Calculated properties

Li3Ti4O9 in Pm, no spin; DFT-r2SCAN; volume: 10.4 Å³/atom